- orthorhombic Al4TeS5 (space group Imm2, No. 44): DFT-PBEsol energy of mixing ΔE_mix (reference states: Al2S3 and Al2Te3, both in space group I41md) -17.53 meV atom⁻¹